{"formula": "ZrTiN2", "sg": "P-3m1", "xc": "hybrid DFT (HSE06)", "density of states within about 0.2 eV of the Fermi level [states/eV per atom]": 0.267}
{"formula": "Co2FePb", "sg": "Fm-3m", "xc": "PBEsol+SOC", "density of states within about 0.2 eV of the Fermi level [states/eV per atom]": 1.176, "largest spin moment on one atom [μB]": 2.949, "largest orbital moment on one atom, in size [μB]": 0.084}
{"formula": "rock-salt GaTe", "sg": "Fm-3m", "case": "-2% uniaxial strain along [111]", "xc": "hybrid DFT (HSE06)", "density of states within about 0.2 eV of the Fermi level [states/eV per atom]": 0.390, "mean Fermi velocity [10⁵ m/s]": 11.47, "energy relative to the unstrained cell [meV/atom]": -0.737, "uniaxial stress, positive in tension [GPa]": 0.178}
{"formula": "W2Al", "sg": "I4/mcm", "xc": "rev-vdW-DF2", "density of states within about 0.2 eV of the Fermi level [states/eV per atom]": 0.618}
{"formula": "MgVGe", "sg": "P4/nmm", "case": "at 6 GPa", "xc": "HSEsol", "density of states within about 0.2 eV of the Fermi level [states/eV per atom]": 0.406}
{"formula": "1T-MnSe2", "sg": "P-3m1", "case": "under biaxial strain of +0.75% in the (0001) plane", "xc": "hybrid DFT (HSE06)", "density of states within about 0.2 eV of the Fermi level [states/eV per atom]": 0.245, "spin polarisation near the Fermi level [%]": 90.10, "largest spin moment on one atom [μB]": 3.800, "expt.": "unstrained MnSe2 (pyrite, Pa-3): ordered moment = 5 μB (for Mn)"}
{"formula": "CoMn3B2", "sg": "Fmm2", "xc": "r²SCAN+rVV10", "density of states within about 0.2 eV of the Fermi level [states/eV per atom]": 0.517, "spin polarisation near the Fermi level [%]": -7.80, "largest spin moment on one atom [μB]": 2.666}
{"formula": "Ga3PAs2", "sg": "I4/mmm", "xc": "DFT (r2SCAN)", "density of states within about 0.2 eV of the Fermi level [states/eV per atom]": 0.476}
{"formula": "LaRh2B2O", "sg": "I4/mmm", "case": "+3% shear strain between [110] and [001]", "xc": "r²SCAN+SOC", "density of states within about 0.2 eV of the Fermi level [states/eV per atom]": 0.336, "energy relative to the unstrained cell [meV/atom]": 3.285, "shear stress [GPa]": 2.760}
{"formula": "MoNb", "sg": "Fd-3m", "case": "in the TaNb lattice", "xc": "TM", "density of states within about 0.2 eV of the Fermi level [states/eV per atom]": 0.798}
{"formula": "YTaGe", "sg": "P4/nmm", "case": "in the YZrGe lattice", "xc": "DFT (PBEsol)", "density of states within about 0.2 eV of the Fermi level [states/eV per atom]": 0.977, "Drude plasma energy (mean over directions) [eV]": 2.911, "Drude plasma energy (in the basal plane) [eV]": 3.201, "Drude plasma energy (along c) [eV]": 2.217, "resistivity times mean free path, ρλ (mean over directions) [10⁻¹⁶ Ω m²]": 16.15, "resistivity times mean free path, ρλ (in the basal plane) [10⁻¹⁶ Ω m²]": 13.31}
{"formula": "CeFeGe3", "sg": "I4mm", "case": "[001] axis strained uniaxially by -2%", "xc": "DFT (PBEsol)", "remark": "doubtful: the average over energy may be far from the value at the Fermi level itself, and can even change the other way", "density of states within about 0.2 eV of the Fermi level [states/eV per atom]": 1.084}